According to PBE, the (100) surface of In2GaAs3 (space group I-4m2) (6.3 Å film) has an electron affinity (EA) of 4.6 eV.
According to PBEsol, a neutral P-on-Al antisite in zinc-blende AlP (space group F-43m) (32-atom cell) has an average outward displacement of the defect's nearest neighbors of 0.022 angstrom and a greatest distance moved by any host atom of 0.022 angstrom.
According to PET-OMAD-S+D3(BJ) (machine-learned potential), CdHgSSe (space group P3m1) has an average volume per atom of 26 A^3/atom.
At the PBEsol level, Cd2HgSTe2 (space group Imm2) shows a lowest Γ-point phonon frequency excluding acoustic modes (imaginary reported as negative) of 22.68 1/cm.